- Mg2AgGaSe3S (space group Cm): DFT-PBEsol strong optical absorption onset E_onset at 10 μm⁻¹ 2.604 eV, 589 nm reflectivity 23.89 %, index of refraction n for 589 nm light 2.897, imaginary part of the refractive index at 589 nm 0.195, index of refraction n for 193 nm light 2.323, imaginary part of the refractive index at 193 nm 1.985
- Cl6Fr2Ta (space group #225): DFT-r2SCAN volume 33 A^3/atom
- (110)-oriented CoMnRuSi surface (space group #216), 8.1-Å-thick slab: DFT-PBEsol density of states within about 0.2 eV of the Fermi energy 0.847 states/eV per atom, spin polarisation in the vicinity of the Fermi level 36.06 %, maximum local spin moment 3.374 μ_B
- ordered HfSnS1.5Se2.5 (space group #156), selenium-site arsenic (site 3 of 5), 1/15 substitution: r2SCAN+D3(BJ) lattice parameter along the a axis 3.737 Å, c 24.14 Å, average bond length at the dopant site (3 nearest neighbors) 2.642 Å, per-atom volume change ΔV/V0 -1.222 %
- AgCa2O6Te (space group #1): DFT-PBEsol lattice parameter along the a axis 5.447 Å, unit cell dimension b 5.558 Å, c 5.787 Å
- rock-salt KCl (space group Fm-3m): PBE0 calculated energy gap 7.4 eV; vs experiment: band gap 8.5 eV (NaCl structure, approximate value)
- MgPSe3, 2D sheet: r2SCAN+D3(BJ) E_vac − E_CBM 3.7 eV
- Ir4Mo5Rh (space group #123), molybdenum-site tungsten (site 2 of 3), x_W = 20%: PBEsol+SOC density of states within about 0.4 eV of the Fermi energy 0.623 states/eV per atom
- (101)-oriented CsCuF3 surface (space group #127), 8.4-Å-thick slab: DFT-r2SCAN specific surface energy 0.4 J m-2
- (101)-oriented GeTi2 surface (space group #140), 7.8-Å-thick slab: SCAN+rVV10 vacuum work function 3.8 eV
- Al6As7Ga (space group #119), neutral hydrogen interstitial defect, 28-atom supercell, elemental reference states: PBEsol+D3(BJ) (remark: doubtful: it includes the strain energy of another functional's geometry) defect formation enthalpy ΔHf 1.5 eV
- Al4NiSc (space group #11), aluminum-site gallium (4-fold site), 1/16 substitution: DFT-PBEsol substitutional energy 0.0 eV
- (101)-oriented ScTe2Y2 surface (space group #127), 12.4-Å-thick slab: DFT-HSE06 density of states within about 0.2 eV of the Fermi energy 0.636 states/eV per atom
- Al2IrMg4Pt (space group #187), platinum-site palladium, 1/4 substitution: DFT-HSE06 density of states within about 0.4 eV of the Fermi energy 0.398 states/eV per atom
- (100)-oriented GdPd2Si surface (space group #62), 3.7-Å-thick slab: DFT-HSE06 vacuum work function 2.5 eV
- As2F12Mn, neutral fluorine vacancy defect (site 2 of 6) in a sheet, 45-atom supercell, elemental reference states: DFT-r2SCAN (remark: doubtful: it includes the strain energy of another functional's geometry) defect formation enthalpy ΔHf 4.4 eV
- silica (space group #72), silicon-site beryllium (site 2 of 2), 1/12 substitution: DFT-r2SCAN substitutional energy 6.7 eV
- tetragonal yttrium dicarbide (space group #139), carbon-site bromine, 1/16 substitution: optB88-vdW density of states within about 0.4 eV of the Fermi energy 0.264 states/eV per atom
- ordered Hf0.5Zr0.5S1.75Te0.25 (space group #6): BEEF-vdW density of states within about 0.4 eV of the Fermi energy 0.159 states/eV per atom
- Sn2Ge2Si3 (space group P1), P substituting for Si (site 5 of 6), 1 in 12: GAM (remark: doubtful: it includes the strain energy of another functional's geometry) substitutional energy 0.4 eV
- ordered LaAl0.5Ga0.5 (space group #63): DFT-HSE06 shear sound speed (polycrystalline) 2.509 km s⁻¹, Debye temperature (elastic) 279.4 K
- Nb4AuAlC2 (space group P-6m2), (11-20) surface, 7.8 Å film: BEEF-vdW (remark: doubtful: it includes the strain energy of another functional's geometry) specific surface energy 2.5 J m-2
- (10-11)-oriented F6Mg2Pb surface (space group #162), 10.3-Å-thick slab: HSEsol calculated energy gap 6.3 eV
- CoHf2Ir2NiZr2 (space group #115): DFT-r2SCAN ρ 12.70 g/cm³, mean nearest-neighbour (NN) spacing 2.805 Å, avg. distance from Co to its 8 NNs 2.812 Å, avg. distance from Ni to its 8 NNs 2.802 Å